Simulation summary

We ran WC on BaTa2O6 in No. 162 and found that its calculated band gap E_g is 4.33 eV. As measured, BaTa2O6 (orthorhombic) has a band gap of 4.1 eV. When Na3Hg2In3Te8 in P-4 (at 1.5 GPa) is calculated with evGW0@r2SCAN, the calculated band gap E_g is 1.60 eV. We ran MGGAC on NaAg4Br5 in I4/mmm (+1.6% biaxial strain in the (001) plane, other dimensions held) and found that its calculated band gap E_g is 2.03 eV. When Ca6S5Se in No. 12 is calculated with GW (G₀W₀@PBEsol), the calculated band gap E_g is 3.93 eV. We ran mBEEF on TiGeO4 in No. 119 and found that its calculated band gap E_g is 2.90 eV. When Ti3IrRhIn3 in No. 174 is calculated with HSE, the calculated band gap E_g is 0.00 eV. When ScAlN2 in No. 115 (+2% biaxial strain parallel to (001)) is calculated with evGW0@r2SCAN, the calculated band gap E_g is 3.46 eV. When Sr2ZnCd3Sn2Si2 in No. 5 is calculated with HISS, the calculated band gap E_g is 0.00 eV. When La2Sn2S3OCl2 in No. 6 is calculated with HSE, the calculated band gap E_g is 1.95 eV. When TiIr3 in No. 194 is calculated with PBEsol+DMFT, the calculated band gap E_g is 0.00 eV. We ran HSE on NiB4 in No. 166 (+2% biaxial strain parallel to (0001)) and found that its calculated band gap E_g is 0.00 eV. We ran HSE on NbTi2InB in No. 123 (lattice parameters set to HfTi2InB values) and found that its calculated band gap E_g is 0.00 eV.